Q: What does HSE06 + SOC give for hole carriers in Y3PO3 (C2/m, no. 12)?
A: The Seebeck coefficient α for a doping density of 1e+18/cm³ at room temperature is 557 μV K⁻¹, the Seebeck coefficient α for a doping density of 1e+19/cm³ at room temperature is 359 μV K⁻¹, the Seebeck coefficient α for a doping density of 1e+20/cm³ at room temperature is 170 μV K⁻¹ and the Seebeck coefficient α for a doping density of 1e+21/cm³ at room temperature is 44 μV K⁻¹.

Q: What does HSE06 + SOC give for hole carriers in Mg(HSeO3)2 (P2_1/c, no. 14) (remark: The holes are so heavy that they may hop rather than move in bands, which the calculation assumes)?
A: The Seebeck coefficient α for a doping density of 1e+18/cm³ at room temperature is 770 μV K⁻¹, the Seebeck coefficient α for a doping density of 1e+19/cm³ at room temperature is 572 μV K⁻¹, the Seebeck coefficient α for a doping density of 1e+20/cm³ at room temperature is 374 μV K⁻¹ and the Seebeck coefficient α for a doping density of 1e+21/cm³ at room temperature is 177 μV K⁻¹.

Task: estimate the r2SCAN + SOC result for hole carriers in Cs2NaTlF6 (Fm-3m, no. 225) (remark: The holes are so heavy that they may hop rather than move in bands, which the calculation assumes).
Answer: Seebeck coefficient α for a doping density of 1e+18/cm³ at room temperature 858 μV K⁻¹, Seebeck coefficient α for a doping density of 1e+19/cm³ at room temperature 660 μV K⁻¹, Seebeck coefficient α for a doping density of 1e+20/cm³ at room temperature 461 μV K⁻¹ and Seebeck coefficient α for a doping density of 1e+21/cm³ at room temperature 263 μV K⁻¹

Task: estimate the r2SCAN + SOC result for CB electrons in ordered KTe0.5S1.5 (P2_1/c, no. 14).
Answer: Seebeck coefficient α for a doping density of 1e+18/cm³ at room temperature -625 μV K⁻¹, Seebeck coefficient α for a doping density of 1e+19/cm³ at room temperature -427 μV K⁻¹, Seebeck coefficient α for a doping density of 1e+20/cm³ at room temperature -228 μV K⁻¹ and Seebeck coefficient α for a doping density of 1e+21/cm³ at room temperature -29 μV K⁻¹

Task: estimate the r2SCAN + SOC result for hole carriers in Mg2TiIr5B2 (P4/mbm, no. 127) (remark: The undoped crystal's own electrons and holes change the coefficient by 10 μV/K or more up to 10²¹ per cm³ at 300 K, up to 10²¹ at 600 K and up to 10²¹ at 900 K, and the second set's often at heavier doping and lower temperature too. Those values hang on the overlap, and on giving electrons and holes the same relaxation time. r2SCAN can close a real gap).
Answer: Seebeck coefficient α for a doping density of 1e+18/cm³ at room temperature 6 μV K⁻¹, Seebeck coefficient α for a doping density of 1e+19/cm³ at room temperature 6 μV K⁻¹, Seebeck coefficient α for a doping density of 1e+20/cm³ at room temperature 6 μV K⁻¹ and Seebeck coefficient α for a doping density of 1e+21/cm³ at room temperature 5 μV K⁻¹

Q: What does r2SCAN + SOC give for hole carriers in gamma-CaSO4 (P6_222, no. 180)?
A: The Seebeck coefficient α for a doping density of 1e+18/cm³ at room temperature is 670 μV K⁻¹, the Seebeck coefficient α for a doping density of 1e+19/cm³ at room temperature is 472 μV K⁻¹, the Seebeck coefficient α for a doping density of 1e+20/cm³ at room temperature is 278 μV K⁻¹ and the Seebeck coefficient α for a doping density of 1e+21/cm³ at room temperature is 112 μV K⁻¹.

Q: What does r2SCAN + SOC give for hole carriers in ZnInAlTe3Se (P1, no. 1)?
A: The Seebeck coefficient α for a doping density of 1e+18/cm³ at room temperature is 405 μV K⁻¹, the Seebeck coefficient α for a doping density of 1e+19/cm³ at room temperature is 219 μV K⁻¹, the Seebeck coefficient α for a doping density of 1e+20/cm³ at room temperature is 98 μV K⁻¹ and the Seebeck coefficient α for a doping density of 1e+21/cm³ at room temperature is 56 μV K⁻¹.

Q: What does HSE06 + SOC give for hole carriers in Zn2P2Se6 (R-3, no. 148)?
A: The Seebeck coefficient α for a doping density of 1e+18/cm³ at room temperature is 596 μV K⁻¹, the Seebeck coefficient α for a doping density of 1e+19/cm³ at room temperature is 398 μV K⁻¹, the Seebeck coefficient α for a doping density of 1e+20/cm³ at room temperature is 200 μV K⁻¹ and the Seebeck coefficient α for a doping density of 1e+21/cm³ at room temperature is 45 μV K⁻¹.

Task: estimate the r2SCAN + SOC result for CB electrons in Sr3MgPdO6 (R-3c, no. 167) (remark: The electrons are so heavy that they may hop rather than move in bands, which the calculation assumes).
Answer: Seebeck coefficient α for a doping density of 1e+18/cm³ at room temperature -832 μV K⁻¹, Seebeck coefficient α for a doping density of 1e+19/cm³ at room temperature -633 μV K⁻¹, Seebeck coefficient α for a doping density of 1e+20/cm³ at room temperature -435 μV K⁻¹ and Seebeck coefficient α for a doping density of 1e+21/cm³ at room temperature -239 μV K⁻¹

Task: estimate the HSE06 + SOC result for CB electrons in Ca6Si2NF (Fm-3m, no. 225).
Answer: Seebeck coefficient α for a doping density of 1e+18/cm³ at room temperature -355 μV K⁻¹, Seebeck coefficient α for a doping density of 1e+19/cm³ at room temperature -172 μV K⁻¹ and Seebeck coefficient α for a doping density of 1e+20/cm³ at room temperature -57 μV K⁻¹

Task: estimate the r2SCAN + SOC result for holes in Rb2LaNb2O7Cl (P4/mmm).
Answer: Seebeck coefficient α for a doping density of 1e+18/cm³ at room temperature 754 μV K⁻¹, Seebeck coefficient α for a doping density of 1e+19/cm³ at room temperature 556 μV K⁻¹, Seebeck coefficient α for a doping density of 1e+20/cm³ at room temperature 358 μV K⁻¹ and Seebeck coefficient α for a doping density of 1e+21/cm³ at room temperature 162 μV K⁻¹

Task: estimate the HSE06 + SOC result for CB electrons in MgS (R3m, no. 160).
Answer: Seebeck coefficient α for a doping density of 1e+20/cm³ at room temperature -38 μV K⁻¹

Q: What does r2SCAN + SOC give for electrons in Ag2Sc2TiS6 (P-31m) (remark: The undoped crystal's own electrons and holes change the coefficient by 10 μV/K or more up to 10¹⁸ per cm³ at 600 K and up to 10¹⁹ at 900 K, and the second set's often at heavier doping and lower temperature too. Those values, of which some even have their sign reversed, hang on the gap, and on giving electrons and holes the same relaxation time. r2SCAN usually makes a gap too narrow. HSE06 gives these bands a gap of 1.23 eV)?
A: The Seebeck coefficient α for a doping density of 1e+18/cm³ at room temperature is -566 μV K⁻¹, the Seebeck coefficient α for a doping density of 1e+19/cm³ at room temperature is -369 μV K⁻¹, the Seebeck coefficient α for a doping density of 1e+20/cm³ at room temperature is -185 μV K⁻¹ and the Seebeck coefficient α for a doping density of 1e+21/cm³ at room temperature is -58 μV K⁻¹.

Q: What does r2SCAN + SOC give for hole carriers in Mg3Sn2O7 (Cmc2_1, no. 36) (remark: The holes are so heavy that they may hop rather than move in bands, which the calculation assumes)?
A: The Seebeck coefficient α for a doping density of 1e+18/cm³ at room temperature is 783 μV K⁻¹, the Seebeck coefficient α for a doping density of 1e+19/cm³ at room temperature is 585 μV K⁻¹, the Seebeck coefficient α for a doping density of 1e+20/cm³ at room temperature is 387 μV K⁻¹ and the Seebeck coefficient α for a doping density of 1e+21/cm³ at room temperature is 196 μV K⁻¹.

Q: What does r2SCAN + SOC give for CB electrons in Sn2Nb2O7 (C2/m, no. 12)?
A: The Seebeck coefficient α for a doping density of 1e+18/cm³ at room temperature is -622 μV K⁻¹, the Seebeck coefficient α for a doping density of 1e+19/cm³ at room temperature is -425 μV K⁻¹, the Seebeck coefficient α for a doping density of 1e+20/cm³ at room temperature is -239 μV K⁻¹ and the Seebeck coefficient α for a doping density of 1e+21/cm³ at room temperature is -104 μV K⁻¹.

Task: estimate the r2SCAN + SOC result for CB electrons in AgAsS2 (R-3, no. 148).
Answer: Seebeck coefficient α for a doping density of 1e+18/cm³ at room temperature -677 μV K⁻¹, Seebeck coefficient α for a doping density of 1e+19/cm³ at room temperature -478 μV K⁻¹, Seebeck coefficient α for a doping density of 1e+20/cm³ at room temperature -280 μV K⁻¹ and Seebeck coefficient α for a doping density of 1e+21/cm³ at room temperature -80 μV K⁻¹

Task: estimate the r2SCAN + SOC result for electrons in Zn2SeS (R3m).
Answer: Seebeck coefficient α for a doping density of 1e+18/cm³ at room temperature -266 μV K⁻¹, Seebeck coefficient α for a doping density of 1e+19/cm³ at room temperature -102 μV K⁻¹ and Seebeck coefficient α for a doping density of 1e+20/cm³ at room temperature -27 μV K⁻¹

Task: estimate the HSE06 + SOC result for CB electrons in Hg2P3Cl (C2/c, no. 15).
Answer: Seebeck coefficient α for a doping density of 1e+18/cm³ at room temperature -413 μV K⁻¹, Seebeck coefficient α for a doping density of 1e+19/cm³ at room temperature -222 μV K⁻¹, Seebeck coefficient α for a doping density of 1e+20/cm³ at room temperature -77 μV K⁻¹ and Seebeck coefficient α for a doping density of 1e+21/cm³ at room temperature -31 μV K⁻¹

Task: estimate the r2SCAN + SOC result for hole carriers in AgBS2 (I-42d, no. 122).
Answer: Seebeck coefficient α for a doping density of 1e+18/cm³ at room temperature 664 μV K⁻¹, Seebeck coefficient α for a doping density of 1e+19/cm³ at room temperature 466 μV K⁻¹, Seebeck coefficient α for a doping density of 1e+20/cm³ at room temperature 274 μV K⁻¹ and Seebeck coefficient α for a doping density of 1e+21/cm³ at room temperature 111 μV K⁻¹

Q: What does HSE06 + SOC give for CB electrons in Sr2Nb2O7 (C2/m, no. 12)?
A: The Seebeck coefficient α for a doping density of 1e+18/cm³ at room temperature is -735 μV K⁻¹, the Seebeck coefficient α for a doping density of 1e+19/cm³ at room temperature is -537 μV K⁻¹, the Seebeck coefficient α for a doping density of 1e+20/cm³ at room temperature is -338 μV K⁻¹ and the Seebeck coefficient α for a doping density of 1e+21/cm³ at room temperature is -135 μV K⁻¹.

Q: What does r2SCAN + SOC give for electrons in Ba2PdF6 (Cmce) (remark: The electrons are so heavy that they may hop rather than move in bands, which the calculation assumes)?
A: The Seebeck coefficient α for a doping density of 1e+18/cm³ at room temperature is -796 μV K⁻¹, the Seebeck coefficient α for a doping density of 1e+19/cm³ at room temperature is -598 μV K⁻¹, the Seebeck coefficient α for a doping density of 1e+20/cm³ at room temperature is -399 μV K⁻¹ and the Seebeck coefficient α for a doping density of 1e+21/cm³ at room temperature is -196 μV K⁻¹.

Task: estimate the HSE06 + SOC result for hole carriers in Ca4BiSbS (I4mm, no. 107).
Answer: Seebeck coefficient α for a doping density of 1e+18/cm³ at room temperature 350 μV K⁻¹, Seebeck coefficient α for a doping density of 1e+19/cm³ at room temperature 174 μV K⁻¹ and Seebeck coefficient α for a doping density of 1e+20/cm³ at room temperature 70 μV K⁻¹

Q: What does r2SCAN + SOC give for electrons in SrZrSi3O9 (P-6c2)?
A: The Seebeck coefficient α for a doping density of 1e+18/cm³ at room temperature is -466 μV K⁻¹, the Seebeck coefficient α for a doping density of 1e+19/cm³ at room temperature is -272 μV K⁻¹, the Seebeck coefficient α for a doping density of 1e+20/cm³ at room temperature is -116 μV K⁻¹ and the Seebeck coefficient α for a doping density of 1e+21/cm³ at room temperature is -94 μV K⁻¹.

Q: What does HSE06 + SOC give for CB electrons in Sr2MgBi2 (Cmc2_1, no. 36)?
A: The Seebeck coefficient α for a doping density of 1e+18/cm³ at room temperature is -198 μV K⁻¹, the Seebeck coefficient α for a doping density of 1e+19/cm³ at room temperature is -125 μV K⁻¹ and the Seebeck coefficient α for a doping density of 1e+20/cm³ at room temperature is -51 μV K⁻¹.